Calculated properties

compound  symmetry  case  theory  remark  result
bare Rh(111) surface  -  ordered monolayer of the phosphonic acid C7H9O3P (R-PO(OH)2 → RPO3H* + ½ H2, R = benzyl), 2-molecule cell, 4.6 molecules/nm²  rev-vdW-DF2  -  mean number of bonds to the surface 2.5 per molecule; mean bond length from the molecule's O to the surface's Rh 2.19 Å
Si0.75Ge0.25(110)/SiO2 interface with Si0.75Ge0.25 pseudomorphically strained to Si  -  Si dangling bond (backed by three Si, a centre of the Pb family) near the interface, 0.9 Å into the Si0.75Ge0.25 from interface 1, total charge 0, reaction: Si-H → bare Si + H in a nearby bond  r2SCAN  one path at one site in one model; the same calculation in HSE06 missed its lab check  forward barrier 2.54 eV; reverse barrier 0.78 eV; reaction energy (final less initial state) 1.76 eV
gas-phase proton-transfer reaction SiH(OCH3)3 + H2 → SiH2(OCH3)2 + CH3OH  -  -  PW6B95-D3(BJ)//ωB97X-D3(BJ)  -  reaction enthalpy at 298 K 110.3 kJ/mol
wurtzite AlN co-doped with B (4.17% of cation sites) and La (4.17% of cation sites)  -  zero stress, single Al44B2La2N48 SQS, lowest-energy unconstrained switching path found, 48 f.u. reversed  r2SCAN+rVV10  not checked against measurements  switching barrier 72.8 meV per formula unit
bare Nb(110) surface  -  ordered monolayer of the carboxylic acid C13H26O2 (R-COOH → RCOO* + ½ H2, R = dodecyl), 2-molecule cell, 3.72 molecules/nm²  r2SCAN+rVV10 on rev-vdW-DF2 geometries  this kind of calculation missed its lab check; such changes were mostly too negative; a carboxylate has bent over, and binds through its carbon too  change in work function on coating -1.17 eV
tetragonal SrTiO3  -  Zn on the Ti site, charge -1, spin 1/2, about C1 symmetry, nucleus: O with 1 Ti at 1.83 Å, 1 Zn at 2.06 Å and 3 Sr at 2.60 to 2.81 Å, 3.04 Å from the atom with the most spin  HSE06  this charge is never the stable one; some of the distortion may be the host's own  isotropic ¹⁷O hyperfine coupling a -5.46 MHz; axial ¹⁷O hyperfine coupling b (A∥ = a + 2b) -3.27 MHz; quadrupole coupling eQVzz/h of ¹⁷O -1.20 MHz; field-gradient asymmetry η 0.31; net spin on the atom (in its Voronoi cell) 0.018 electrons; net s spin on the atom (in its PAW sphere) 0.001 electrons
the reactant complex of the gas-phase protolysis Ir(Me-amd)(CO)2 + HCl → IrCl(CO)2 + HMe-amd  -  singlet; HMe-amd: N,N'-dimethylacetamidine, Me-amd: N,N'-dimethylacetamidinate  ωB97X-D3(BJ)  -  Ir-N distance (bond that the reaction breaks) 2.08 Å; Ir-N Mayer bond order (bond that the reaction breaks) 1.08; H-Cl distance (bond that the reaction breaks) 1.33 Å; H-Cl Mayer bond order (bond that the reaction breaks) 0.79; Ir-Cl distance (bond that the reaction forms) 3.45 Å; Ir-Cl Mayer bond order (bond that the reaction forms) 0.09
dissociation of adsorbed Ta(CH3)2(NH2)Cl2 to adsorbed Ta(CH3)2Cl2 and NH2 on N-terminated ε-TaN(10-11)  -  -  harmonic transition-state theory on RPBE//rev-vdW-DF2  a bond is so stretched that an adsorbate may be little more than its pieces  log10 of the forward rate constant in s⁻¹ (200 °C) 11.9; log10 of the forward rate constant in s⁻¹ (300 °C) 12.1; log10 of the forward rate constant in s⁻¹ (400 °C) 12.3
paraguanajuatite (Bi2Se3)  -  Cu on the Bi site, using elemental reference phases for the atomic chemical potentials  r2SCAN+rVV10 with HSE06 band edges  not checked against measurements  formation energy with Fermi level in mid gap 1.41 eV; most stable charge with Fermi level in mid gap -2 e
OH-terminated α-cristobalite SiO2(101) with 4.9 OH nm⁻² as single silanols  -  reaction O-H* + Al(iBu)3 → O-Al(iBu)2* + isobutane (first ligand exchange), periodic cell with a 1.63 nm² cross section  r2SCAN+rVV10  -  H-C distance at the transition state (a bond that the reaction forms) 1.63 Å; Al-O distance at the transition state (a bond that the reaction forms) 1.89 Å; O-H distance at the transition state (a bond that the reaction breaks) 1.12 Å; Al-C distance at the transition state (a bond that the reaction breaks) 2.07 Å; lower bound on the transition state's imaginary frequency 874 cm-1
OH* → H* + O* on Al-terminated Ni2Al3(10-11)  -  -  optB88-vdW//rev-vdW-DF2  the same calculation in rev-vdW-DF2 missed its lab check  activation barrier from the adsorbed reactant 0.82 eV
monoclinic HfO2  P21/c  S on O's site next to Zr on Hf's site, charge 0, on the O site with 3 Hf at 2.04 to 2.14 Å, atom: Hf with 6 O at 2.04 to 2.33 Å and 1 S at 2.37 Å, 2.4 Å from the defect  HSE06 ΔSCF on r2SCAN geometries  such values missed their lab check, which had only other elements; the frozen core may make Hf's shifts 10 to 20% too large  core-level Hf 4f binding-energy shift (relative to the perfect crystal) -0.27 eV
clean In0.5Ga0.5As(110)  -  O atom (bonded to C, and to Ga of the surface) of intact adsorbed acetic acid, surface coverage 0.69 nm⁻²  r2SCAN on r2SCAN+rVV10 geometries  the alloy is an ordered stand-in  Bader charge of O (ground state) -1.25 e
dicobalt hexacarbonyl tert-butylacetylene adsorbed on Si(100)-(2×1), with one NH2 and one H on each dimer, and every NH2 on the same side of the row  -  0.42 intact molecules per nm²  ωB97M-V//r2SCAN+rVV10  not checked against measurements  adsorption energy (negative if bound) -0.80 eV
amorphous GaZnO_x (Ga/Zn = 1/5)  -  Ga atom (neighbours O at 1.81, 1.84 and 1.85 Å; H at 1.61 Å; nearest metal Zn at 2.95 Å; 1.61 Å from the defect) at an O vacancy holding one H (charge +1; as H on metal; the missing O was bonded to 1 Ga and 3 Zn; nearest metals Zn at 1.9 Å, Ga at 2.0 Å, Zn at 2.0 Å, Zn at 2.4 Å and Zn at 3.1 Å)  r2SCAN  not checked against measurements; a learned potential made the glass; without the cell's charged background, about 0.2 eV higher per unit of positive charge; with the core hole its sign may differ  initial-state Ga 1s binding-energy shift (relative to its element's mean in the defect-free film) -0.36 eV; initial-state Ga 1s binding-energy shift (relative to the same atom without the defect) -0.45 eV
orthorhombic Mo2C  Pbcn  B at an interstitial site, p(B2H6) = p(H2) = 1 bar, assuming no compound formation  PBEsol on rescaled r2SCAN geometries  not checked against measurements; beyond the dilute limit, so only a formal value  log10 of the solubility in B atoms per host atom (400 °C) 0.5; log10 of the solubility in B atoms per host atom (800 °C) 2.1
amorphous In2O3  -  reaction In-O + H2 → In-H + H-O of one molecule with one In-O bond, at one 2.11 Å bond picked as typical, with the attacked In bonded to 5 O, and the leaving O to 4 In at angles of 99°, 117° and 126° to the bond  PBE0-D3(BJ) on r2SCAN+rVV10 geometries  a learned potential made the glass; reducing the cations instead may be far more favourable  calculated gap of the cell at Γ (at the transition state) 2.64 eV; calculated gap of the cell at Γ (in the product) 2.89 eV
interstitial H near the interface of pseudomorphic Al0.5Ga0.5N on GaN(0001)  -  2.6 Å into the Al0.5Ga0.5N from interface 2, the N face, (000-1), of GaN against Al0.5Ga0.5N, bonded to 1 Ga + 1 N at charge +1, bonded to 1 Al + 2 Ga at charge -1  HSE06  one site in one model; a metastable level; this method missed its lab check  vertical level above valence band of GaN (charge 0 to -1) 3.02 eV; relaxation energy after the vertical transition (charge 0 to -1) 1.24 eV; vertical level above valence band of GaN (charge -1 to 0) 0.77 eV; relaxation energy after the vertical transition (charge -1 to 0) 1.01 eV; mass-weighted displacement ΔQ between the charge states (0/-1) 2.0 amu^½ Å
Ti(CH3CH(CH3)O)2 adsorbed on Si/Ti-terminated C54-TiSi2(131) (axes a < b < c)  -  -  optB88-vdW//rev-vdW-DF2  the same calculation in rev-vdW-DF2 missed its lab check  formation energy (against Ti(s), CH4(g), H2O(g) and H2(g)) -1.30 eV
third intermediate in the aqueous oxidation of the Si-Si bond of SiF3-SiH2SiH3 (a cluster model of silicon) by HO2⁻  -  3 further explicit waters, etchant at 1 mol/L, multistep oxidation; at this point: adduct  ωB97M-V/SMD//B3LYP-D4  -  Si-Si Wiberg bond order (bond to the leaving group) 0.84; intrinsic atomic orbital charge on the central Si 1.67 e; intrinsic atomic orbital charge on the leaving Si 0.09 e; Si-O Wiberg bond order (new bond) 0.56
B1-phase Al0.67Sc0.33N with Zn occupying 2.08% and Si occupying 2.08% of cation sites  -  relaxed lattice parameters and positions (zero stress), one Al30Sc16SiZnN48 SQS, no configurational averaging  r2SCAN+rVV10  not checked against measurements  lattice constant a 4.215 Å
clean Pt(111) surface  -  C atom (bonded to O and 2 C, and to Pt of the surface; C-O 1.34 Å, C-C 1.43 to 1.53 Å, C-surface Pt 2.24 Å) of intact adsorbed hexafluoroacetylacetone (enol), surface coverage 0.94 nm⁻²  r2SCAN ΔSCF on r2SCAN+rVV10 geometries  its lab check passed, but had no case like this  core-level C 1s binding energy (from the Fermi level, calibrated to one measured line) 285.95 eV
wurtzite-phase Al0.67Sc0.33N(0001) layer between two molybdenum (110) contacts held at the same potential  -  8 cation planes thick, ordered alloy with zigzag chains of the rarer cation, bcc Mo strained to fit the film, abrupt single-domain model, with Sc in place of all the outermost cations at its top interface, at the top electrode  PBEsol on r2SCAN+rVV10 geometries  the same calculation in r2SCAN+rVV10 missed its lab check; carriers spilled into the film in r2SCAN+rVV10, so barriers and fields reflect a pinned band edge, not the interface; includes any change in the interface's bonding  change in the electron barrier on polarization switching (pointing away from the electrode minus toward it) -2.38 eV
CH3CH* + O* -> CH3C* + OH* on Ir (100)  -  -  harmonic transition-state theory on RPBE//rev-vdW-DF2  a lower minimum lies just before the saddle  log10 of the forward rate constant in s⁻¹ (200 °C, per site at unit coverages) 9.5; log10 of the forward rate constant in s⁻¹ (300 °C, per site at unit coverages) 10.0; log10 of the forward rate constant in s⁻¹ (400 °C, per site at unit coverages) 10.5
rhombohedral BaTiO3  -  Li on the Ti site  DD-RSH-CAM  this charge state isn't settled  distance from the Li atom to its nearest neighbour, O (charge +1) 1.89 Å; displacement of the Li atom from the lattice site (charge +1) 0.70 Å; distance from the Li atom to its nearest neighbour, O (charge 0) 1.89 Å; displacement of the Li atom from the lattice site (charge 0) 0.61 Å; distance from the Li atom to its nearest neighbour, O (charge -3) 2.18 Å; displacement of the Li atom from the lattice site (charge -3) 0.15 Å
monoclinic ZrO2  P21/c  Nb on the Zr site complexed with La on the Zr site, charge 0, atom: O with 1 Nb at 1.94 Å and 2 Zr at 2.15 to 2.21 Å, 1.9 Å from the defect  r2SCAN ΔSCF  such values missed their lab check  core-level O 1s binding-energy shift (relative to the same site in the perfect crystal) 0.43 eV; core-level O 1s binding-energy shift (relative to the mean over O's sites in the perfect crystal) 0.20 eV; initial-state part of the O 1s shift (relative to the same site in the perfect crystal) 0.59 eV; final-state (screening) part of the O 1s shift (relative to the same site in the perfect crystal) -0.16 eV
amorphous In-Ga oxide (In:Ga = 2:1)  -  Ga atom (with a share of the trapped electrons; neighbours O at 1.86, 1.90, 2.04 and 2.17 Å; nearest metal In at 2.71 Å; 1.86 Å from the defect) at an O vacancy with one H 2.8 Å away (charge -1; as H on metal; the missing O was bonded to 2 In and 2 Ga; the metals nearest to the vacant site are In at 1.8 Å, Ga at 1.9 Å, In at 2.2 Å, Ga at 2.5 Å and Ga at 3.6 Å)  r2SCAN  a learned potential made the glass; metals trap two of the electrons, and in HSE06 such forms are almost never as stable as charge +1; includes a lasting rearrangement of the glass  gain of s electrons in the atom's sphere (relative to the same atom without the defect) 0.10
bare Cu2O(111)  -  reaction Cu* + H(Me2amd)(g) → Cu vacancy holding 1 H + Cu(Me2amd)(g) (Me2amd = N,N'-dimethylacetamidinate) at a top Cu atom (originally bonded to 1 O), 1.24 nm² cell  RPBE//r2SCAN+rVV10  r2SCAN+rVV10 missed its lab check on which materials etch; its electronic state is in doubt  overall reaction energy per atom removed 1.78 eV
a single Zr adatom on bare MgO(100)  -  -  r2SCAN+rVV10  functionals disagree on its spin  distance to the nearest O atom (at the easiest hop's saddle) 2.42 Å; height above the clean surface's outermost atom (at the easiest hop's saddle) 2.14 Å; Bader charge (at the easiest hop's saddle) 0.08 e; magnitude of its Hirshfeld spin moment (at the easiest hop's saddle) 1.72 μB
Ga2O3 in the amorphous state  -  Ga atom (with a share of the trapped electrons; neighbours O at 1.90, 1.96 and 1.97 Å; nearest metal Ga at 2.73 Å; 1.25 Å from the defect) at an O vacancy (charge 0; the missing O was bonded to 4 Ga; nearest metals Ga at 1.2 Å, Ga at 1.7 Å, Ga at 2.2 Å, Ga at 2.5 Å and Ga at 3.5 Å)  r2SCAN  such values missed their lab check; a learned potential made the glass  quadrupole coupling C_Q of ⁷¹Ga -16.9 MHz; field-gradient asymmetry η 0.68
cubic BN  -  Mg at an interstitial site, uncharged  r2SCAN + T-matrix and Boltzmann transport  this method missed its lab check  threshold defect concentration (lowering the lattice thermal conductivity at 300 K by 10%) 2.3e+18 cm⁻³; threshold defect concentration (lowering the lattice thermal conductivity at 300 K by 50%) 3.1e+19 cm⁻³
amorphous mixed oxide of indium, gallium and zinc in the atomic proportions 3:2:1  -  defectless  LAK ΔSCF on r2SCAN geometries  such values missed their lab check; a learned potential made the glass  change in the mean binding-energy difference O 1s less Ga 2p (relative to crystalline β-Ga2O3, mean over 8 quenched samples) -0.34 eV; change in the mean binding-energy difference O 1s less Ga 2p (relative to crystalline β-Ga2O3, lowest of 8 quenched samples) -0.39 eV; change in the mean binding-energy difference O 1s less Ga 2p (relative to crystalline β-Ga2O3, highest of 8 quenched samples) -0.26 eV; scatter (1σ) of the change in the mean binding-energy difference O 1s less Ga 2p (over 8 quenched samples) 0.05 eV; change in the mean binding-energy difference O 1s less In 3d (relative to crystalline In2O3, mean over 8 quenched samples) 0.09 eV; change in the mean binding-energy difference O 1s less In 3d (relative to crystalline In2O3, lowest of 8 quenched samples) 0.00 eV